DFT (PBEsol) run on tetragonal IrO2 [P42/mnm, no. 136], F_O, 1 in 16 finished: substitutional energy = 0.6 eV
DFT-LDA run on MoAl5 [P6322], Ga substituting for Al (site 2 of 3), 1 in 30 (remark: doubtful: it includes the strain energy of another functional's geometry) finished: substitutional energy = 0.4 eV
DFT (PBEsol) run on triclinic ordered Sb2Se1.5Te1.5 [P-1, no. 2], P_Te (3-fold site), 1 in 9 finished: substitutional energy = 0.9 eV
DFT (PBEsol) run on rhombohedral ordered Sc0.5Al0.5N [R-3m, no. 166], Hf_Sc, under +2% of biaxial strain in the (0001) plane ({111} on the underlying cubic axes), 1 in 8 (remark: doubtful: it includes the strain energy of another functional's geometry) finished: substitutional energy = -0.2 eV
DFT (PBE) run on CuAu-ordered CuInSe2, Pb_In, 1 in 8 finished: substitutional energy = 0.9 eV
vdW-DF-cx run on WSeTe, Sb_W in a sheet, 1 in 12 (remark: doubtful: it includes the strain energy of another functional's geometry) finished: substitutional energy = 3.1 eV
SevenNet-l3i5 (machine-learned potential) run on HfNbCN [R3m], Ta substituting for Nb, 1 in 7 finished: substitutional energy = -0.2 eV
DFT (PBEsol) run on half-Heusler YNiBi [F-43m, no. 216], Pb_Bi, 1 in 8 finished: substitutional energy = 0.7 eV
DFT-LDA run on rhombohedral ordered Ge0.125Si0.875 [R3m, no. 160], Ga_Si (site 6 of 7), 1 in 28 (remark: doubtful: it includes the strain energy of another functional's geometry) finished: substitutional energy = 0.7 eV
DFT (PBEsol) run on hexagonal HgS [P63mc, no. 186], As_S (site 1 of 3), 1 in 18 finished: substitutional energy = 1.3 eV
r2SCAN meta-GGA run on trigonal Ta2W2CN3 [P3m1, no. 156], O_N (next to 6 W), 1 in 12 finished: substitutional energy = 0.3 eV
DFT-LDA run on hexagonal ordered W0.5Mo0.5Se2 [P-6m2, no. 187], Bi_Mo, 1 in 4 (remark: doubtful: it includes the strain energy of another functional's geometry) finished: substitutional energy = 5.4 eV
DFT-LDA run on trigonal VSi2 [P3112, no. 151], Bi_Si, 1 in 18 (remark: doubtful: it includes the strain energy of another functional's geometry) finished: substitutional energy = 3.5 eV
PET-OMat-S (machine-learned potential) run on orthorhombic Co3NiSi8 [Fmmm, no. 69], Ru_Co (site 2 of 2), 1 in 6 finished: substitutional energy = 0.7 eV
PBE+D3 run on monoclinic In2GaSb3 [Cm, no. 8], Te_Sb (next to 2 Ga and 2 In), 1 in 15 (remark: doubtful: it includes the strain energy of another functional's geometry) finished: substitutional energy = -0.3 eV
MACE-MPA-0 (machine-learned potential) run on CaS [F-43m], P substituting for S, 1 in 16 finished: substitutional energy = 2.5 eV
DFT (PBEsol) run on YPtGa3 [I-4m2], Al substituting for Ga (5-fold site), 1 in 15 finished: substitutional energy = 0.0 eV
SevenNet-l3i5 (machine-learned potential) run on orthorhombic PdS2, Cl_S, 1 in 16 (remark: doubtful: it includes the strain energy of another functional's geometry) finished: substitutional energy = 0.4 eV
r2SCAN meta-GGA run on Hg2ZnTe3 [C2], Al substituting for Hg, 1 in 8 finished: substitutional energy = 0.2 eV
PET-MAD-S 1.6+D3(BJ) (machine-learned potential) run on ZrHfS3Se [P3m1], Bi substituting for Se, 1 in 4 finished: substitutional energy = 2.7 eV
DFT (PBE) run on In4Al4P4Sb3As [R3m], Mg substituting for In (next to 3 P and 1 Sb), 1 in 8 finished: substitutional energy = -0.1 eV
r2SCAN meta-GGA run on GaAl4As5 [Cm], Si substituting for As (next to 3 Al and 1 Ga), 1 in 15 (remark: doubtful: it includes the strain energy of another functional's geometry) finished: substitutional energy = 2.3 eV
PET-OMat-S (machine-learned potential) run on cubic HfNi5 [F-43m, no. 216], Au_Ni (16-fold site), 1 in 20 finished: substitutional energy = -0.5 eV
DFT-LDA run on hcp Re, Zn_Re, 1 in 36 (remark: doubtful: it includes the strain energy of another functional's geometry) finished: substitutional energy = 0.8 eV